Calculations on ZrV2O4 (space group Imma) (on the lattice of TiV2O4) with HSE06 yield a calculated band gap E$_g$ of 2.1 eV.

In the lab, unstrained BeS (F-43m) shows a band gap of 5.5 eV. Calculations on BeS (space group P42/mnm) (+4.5% biaxial strain in the (001) plane, other dimensions held) with LMBJ yield a calculated band gap E$_g$ of 4.8 eV.

Calculations on In$_2$Ga$_4$AsP$_3$Sb$_2$ (space group #5) with LDA yield a calculated band gap E$_g$ of 0.0 eV.

With HSE06, we obtain for FeRh$_2$In (space group #166) (+2% biaxial strain in the (0001) plane) (remark: not the ground state) a calculated band gap E$_g$ of 0.0 eV.

With HSE06, we obtain for chalcopyrite BeGeAs$_2$ a calculated band gap E$_g$ of 1.3 eV.

With TASK, we obtain for SnRaF₆ (space group R-3) (external pressure of 6 GPa) a calculated band gap E$_g$ of 8.0 eV.

Calculations on Cd3Hg2S2Te3 (space group Imm2) with HSE06 yield a calculated band gap E$_g$ of 0.6 eV.

With PBEsol0, we obtain for Li$_2$NaTaS$_4$ (space group #111) (+1.5% biaxial strain in the (001) plane) a calculated band gap E$_g$ of 4.8 eV.

Calculations on Ca₂AuN (space group No. 166) with r²SCAN0 yield a calculated band gap E$_g$ of 2.2 eV.

With rev-vdW-DF2, we obtain for Zr$_4$C$_3$N (space group #221) a calculated band gap E$_g$ of 0.0 eV.

With mTASK, we obtain for BaCoCu$_2$O$_4$ (space group #123) (on the lattice of SrCoCu2O4) a calculated band gap E$_g$ of 0.0 eV.

Calculations on Ga$_2$Al$_2$Te$_3$Se$_3$ (space group #8) (on the lattice of Ga2Al2Te3S3) with HSE06 yield a calculated band gap E$_g$ of 1.6 eV.

Calculations on Au$_4$Mg$_3$In$_5$ (space group #215) with HISS yield a calculated band gap E$_g$ of 0.0 eV.

With HSE06, we obtain for NiCo2Sn2 (space group P-6m2) (remark: not the ground state) a calculated band gap E$_g$ of 0.0 eV.

In experiments on WSe2 (P63/mmc), the band gap is 1.16 eV (single crystal, indirect, photocurrent spectroscopy). Calculations on 2H-WSe2 (space group P63/mmc) with evGW0@r²SCAN yield a calculated band gap E$_g$ of 1.4 eV.

Calculations on ScGeS (space group P4/nmm) with LDA (VWN) yield a calculated band gap E$_g$ of 0.0 eV.

With HSE06, we obtain for MgTiZn (space group #129) a calculated band gap E$_g$ of 0.0 eV.

With DD-RSH-CAM+SOC, we obtain for La$_2$HfZrN$_2$O$_4$ (space group #5) a calculated band gap E$_g$ of 4.0 eV.

Calculations on KNaSrSn (space group #216) (on the lattice of KNaCaSn) with HSE06 yield a calculated band gap E$_g$ of 1.4 eV.

Calculations on TaTiN2 (space group P321) with HSEsol+SOC yield a calculated band gap E$_g$ of 0.0 eV.

With GGA-PBEsol, we obtain for Cu$_2$GaAlSeS$_3$ (space group #1) a calculated band gap E$_g$ of 1.0 eV.

Calculations on Al2LaZn3 (space group P6/mmm) with M06-SX yield a calculated band gap E$_g$ of 0.0 eV.

Calculations on InGaBi2O8 (space group P-1) with TPSSh yield a calculated band gap E$_g$ of 0.6 eV.

With sX-LDA, we obtain for MgZrZn2 (space group P4/mmm) a calculated band gap E$_g$ of 0.0 eV.

Calculations on Cu$_2$CdSnTe$_2$S$_2$ (space group #42) with vdW-DF2 yield a calculated band gap E$_g$ of 0.0 eV.

With WC, we obtain for Rb2CdZnBi2 (space group P-6m2) (on the lattice of Rb2CdZnSb2) a calculated band gap E$_g$ of 0.0 eV.

With DD-RSH-CAM, we obtain for Ca$_2$LaNbO$_6$ (space group #12) a calculated band gap E$_g$ of 5.7 eV.

With MS2, we obtain for Be4IrAl (space group F-43m) a calculated band gap E$_g$ of 0.8 eV.

Calculations on TiNb$_5$W$_2$Al$_4$ (space group #107) (+3.6% shear strain between [110] and [001]) with mTASK yield a calculated band gap E$_g$ of 0.0 eV.

Calculations on CaZrN$_2$ (space group #166) (+0.5% biaxial strain in the (0001) plane) with HSE06 yield a calculated band gap E$_g$ of 1.4 eV.

With HSEsol, we obtain for Mg$_2$Cd$_3$S$_4$Se (space group #44) (+1.5% biaxial strain in the (001) plane) a calculated band gap E$_g$ of 2.5 eV.

With r²SCAN, we obtain for NaLiCdTiO4 (space group I-4) (+3% biaxial strain in the (001) plane) a calculated band gap E$_g$ of 3.4 eV.